Calculated properties

We ran r2SCAN+rVV10 on the reaction O-H* + O-SnI3* → (O)2SnI2* + HI (later ligand exchange; following O-H* + SnI4 → O-SnI3* + HI; the grafted Sn is bonded to one O of the surface) on SiO₂ (amorphous, OH coverage 4.1 nm⁻²) (simulation cell of area 1.45 nm²) (remark: one patch of a glass that a learned potential made) and found that its ε_HOMO of the starting slab relative to the vacuum level is -7.32 eV, its position of the initial slab's lowest empty electronic state relative to E_vac is -4.28 eV, its vacuum-referenced highest occupied level of the reacted slab once any volatile product has desorbed is -7.43 eV and its energy of the slab's lowest unoccupied state relative to the vacuum level after reaction and removal of any gas-phase product is -4.04 eV. We ran r2SCAN+rVV10 on the etch step (*N)3Si(OH) + H2O(g) + H2O(g) → (*N)2Si(OH)2 + *NH + H2O(g) (H2O breaking the Si-N back bond, with a second H2O as the proton's relay) on β-Si₃N₄(101̄0) slab capped with 4.5 NH₂/nm² and 4.5 NH/nm² (in-plane cell area of 1.32 nm²) and found that its position of the slab's highest filled level prior to reaction, with the vacuum level set to zero is -4.98 eV, its lowest unoccupied orbital energy of the initial slab on the absolute vacuum scale is -0.76 eV and its change Δp in the outward component of the cell's electric dipole moment from the starting surface to the activated complex is 0.23 e Å. We ran r2SCAN+rVV10 on the etch step (*Si)(*SiH)2SiH + Br2(g) → (*Si)(*SiH)2SiBr + HBr(g) (Br2 replacing H) on H-Si(110) surface with each top Si atom singly terminated (in-plane cell area of 1.25 nm²) (remark: its k-points omit Γ, so the gap may be too wide) and found that its position of the slab's highest filled level prior to reaction, with the vacuum level set to zero is -5.31 eV, its lowest unoccupied orbital energy of the initial slab on the absolute vacuum scale is -3.23 eV, its vacuum-referenced energy of the slab's highest occupied state after reaction and desorption of any volatile product is -5.47 eV and its lowest unoccupied energy level of the slab relative to vacuum after the reaction step and removal of any gaseous product is -3.39 eV.